DFT results

With LDA, we obtain for a neutral boron monovacancy (VB) in cubic YB6 (Pm-3m) (28-atom cell, Y-rich) (remark: doubtful: it includes the strain energy of another functional's geometry) a defect formation enthalpy ΔHf of 2.5 eV.

Calculations on a neutral oxygen monovacancy (VO) (site 2 of 3) in orthorhombic PbSn3O8 (Cmmm) (24-atom cell, from the pure elements) with PBEsol yield a defect formation enthalpy ΔHf of 2.5 eV.

With PET-MAD-S 1.6 (machine-learned potential), we obtain for a neutral silicon monovacancy (VSi) (site 1 of 2) in trigonal Pd6GeSi2 (P3) (27-atom cell, from the pure elements) a defect formation enthalpy ΔHf of 2.2 eV.

Calculations on a neutral yttrium-on-indium antisite defect (YIn) in monoclinic YSc2InN4 (P2/m) (32-atom cell, from the pure elements) with PBE yield a defect formation enthalpy ΔHf of -4.0 eV.

Calculations on a neutral tungsten-on-ruthenium antisite defect (WRu) (site 2 of 2) in hexagonal ordered W0.5Mo0.5Ru3 (P-6m2) (24-atom cell, from the pure elements) with RPBE (remark: doubtful: it includes the strain energy of another functional's geometry) yield a defect formation enthalpy ΔHf of 0.5 eV.

With PBEsol, we obtain for a neutral O vacancy (1-fold site) in MgV2O6 (Amm2) (36-atom cell, from the pure elements) a defect formation enthalpy ΔHf of 3.7 eV.

Calculations on a neutral niobium-on-bismuth antisite defect (NbBi) in cubic Nb6BiSb (Pm-3) (32-atom cell, from the pure elements) with r2SCAN yield a defect formation enthalpy ΔHf of 0.2 eV.

With r2SCAN+D3(BJ), we obtain for neutral interstitial hydrogen (H_{i}) in orthorhombic ordered HgS0.25Te0.75 (Pmm2) (32-atom cell, from the pure elements) (remark: doubtful: it includes the strain energy of another functional's geometry) a defect formation enthalpy ΔHf of 0.7 eV.

With PBE+D3, we obtain for a neutral oxygen monovacancy (VO) in 2H-CuInO2 (32-atom cell, from the pure elements) (remark: doubtful: it includes the strain energy of another functional's geometry) a defect formation enthalpy ΔHf of 3.7 eV.

Calculations on a neutral copper self-interstitial (Cu_{i}) in trigonal CuSi2P3 (P3m1) (24-atom cell, from the pure elements) with PET-MAD-S 1.6 (machine-learned potential) yield a defect formation enthalpy ΔHf of 0.8 eV.

Calculations on a neutral hafnium monovacancy (VHf) (site 1 of 2) in rhombohedral ordered Hf0.8Zr0.2C (R-3m) (30-atom cell, from the pure elements) with PBEsol yield a defect formation enthalpy ΔHf of 10.0 eV.

With r2SCAN, we obtain for a neutral strontium monovacancy (VSr) in tetragonal SrMoO4 (24-atom cell, from the pure elements) (remark: doubtful: it includes the strain energy of another functional's geometry) a defect formation enthalpy ΔHf of 12.0 eV.